Computed values

Task: estimate the DFT-PBEsol result for orthorhombic molybdenum borocarbide in #63.
Answer: electronic density of states near the Fermi level (within about 0.4 eV) 0.373 states/eV per atom

Q: What does DFT-PBEsol give for the trigonal RhBa2 (11-20) surface in #164 (t_film = 4.4 Å)?
A: The electronic density of states near the Fermi level (within about 0.2 eV) is 1.003 states/eV per atom.

Task: estimate the DFT-PBEsol result for a neutral Ni-on-Ir antisite (Ni_Ir) in cubic Ni4IrNb in #216 (24-atom host supercell, chemical potentials taken from the elemental phases).
Answer: defect formation enthalpy ΔH_f 0.51 eV

Task: estimate the DFT-PBEsol result for the tetragonal Nb3Ti2N5 (110) surface in #139 (t_film = 4.3 Å).
Answer: E_vac − E_F 3.07 eV

Task: estimate the DFT-r2SCAN result for CsCuCdS2 in Cmme.
Answer: density ρ 4.536 g cm⁻³, mean NN distance 2.514 angstrom, a-axis lattice constant 6.569 angstrom, lattice parameter b 14.32 angstrom, c 5.806 angstrom and avg. NN distance (S) 2.142 angstrom

Task: estimate the r2SCAN+D3(BJ) result for a two-dimensional (2D) nanosheet of triclinic ReSeTe in #2 (2 ML).
Answer: hole effective mass (harmonic mean over directions) 0.901 m_e

Q: What does DFT-HSE06 give for a neutral S vacancy (site 2 of 3) in Ba2HgS3 in Pnma (48-atom cell)?
A: The maximum host-atom displacement Δr_max is 0.849 angstrom.

Q: What does DFT-HSE06 give for the orthorhombic AlGaS3 (010) surface in #62 (t_film = 5.3 Å)?
A: The ionization potential is 7.14 eV.

Q: What does HSE12s give for As incorporated on the Si sublattice (As_Si) in rhombohedral Rh3Zr2Si in #166 (substituted fraction x = 1/4)?
A: The electronic density of states near the Fermi level (within about 0.4 eV) is 0.497 states/eV per atom.

Q: What does DFT-HSE06 give for Cu incorporated on the Pb sublattice (Cu_Pb) in rhombohedral TiPbLa2O6 in #146 (substituted fraction x = 1/4) (remark: doubtful: it includes the strain energy of another functional's geometry)?
A: The substitutional energy is 0.79 eV.

Q: What does DFT-HSE06 give for cubic AlV3 in #223?
A: The net magnetic moment μ is 0.52 μB/atom.

Task: estimate the r2SCAN-L result for rhombohedral Pt2V3Ti3 in #155.
Answer: E_f -0.53 eV/atom

Q: What does DFT-PBEsol give for Ca2Zn4AlSn3 in C222 (remark: doubtful: it relaxed to a cell whose proportions differ from the given one's by over 8%)?
A: The incompressibility is 59 GPa.

Task: estimate the DFT-HSE06 result for a neutral Mo-site vacancy (V_Mo) (site 4 of 4) in cubic Mo15Nb in #221 (Nb-rich environment, 32 atoms per supercell) (remark: doubtful: it includes the strain energy of another functional's geometry).
Answer: defect formation enthalpy ΔH_f 3.73 eV

Task: estimate the DFT-r2SCAN result for the monoclinic CuScSe2 (110) surface in #12 (t_film = 11.1 Å).
Answer: conduction band minimum below the vacuum level 4.11 eV

Task: estimate the DFT-PBEsol result for a neutral Ge-on-Ti antisite (Ge_Ti) in rhombohedral Ti2CGe in #166 (28-atom host supercell, chemical potentials taken from the elemental phases).
Answer: defect formation enthalpy ΔH_f 3.70 eV

Q: What does DFT-r2SCAN give for a neutral Ti-site vacancy (V_Ti) (site 3 of 3) in monoclinic ordered Hf0.5Ti1.5CSi in #6 (32-atom host supercell, chemical potentials taken from the elemental phases)?
A: The defect formation enthalpy ΔH_f is 4.29 eV.

Q: What does DFT-PBEsol give for monoclinic Y2SrBaO5 in #8?
A: The E_f is -3.21 eV/atom.

Task: estimate the r2SCAN+rVV10 result for the orthorhombic AlCo3Ti2 (100) surface in #65 (t_film = 6.2 Å) (remark: doubtful: it includes the strain energy of another functional's geometry).
Answer: surface energy σ 2.67 J/m^2

Q: What does HISS give for the orthorhombic Pd2Y7S2 (010) surface in #44 (t_film = 7.4 Å)?
A: The electronic density of states near the Fermi level (within about 0.2 eV) is 0.939 states/eV per atom.

Task: estimate the r2SCAN+D3(BJ)-ATM result for monoclinic GaZn8Ag2 in #12.
Answer: V/N 14.9 Å3/atom

When ZrS3 (P21/m) is measured, the optical gap is 2.08 eV (ZrSe3 type, single crystal, indirect exciton gap, E perpendicular to b, optical absorption).
Task: estimate the DD-RSH-CAM result for ZrS3 in P21/m.
Answer: calculated largest energy gap near the Fermi level 2.213 eV and calculated E_gap (HOMO-LUMO) 2.213 eV

Q: What does DD-RSH-CAM give for As incorporated on the Te sublattice (As_Te) in cubic Hg3Te2Cl2 in #199 (substituted fraction x = 1/8)?
A: The calculated E_gap (HOMO-LUMO) is 1.525 eV, the total spin moment per cell is 1 μB and the maximum atom-resolved spin moment is 0.332 μB.

Q: What does rMS-RPBEl give for a neutral Be-site vacancy (V_Be) in trigonal Be2MgP2 in #164 (45-atom host supercell, chemical potentials taken from the elemental phases)?
A: The defect formation enthalpy ΔH_f is 2.15 eV.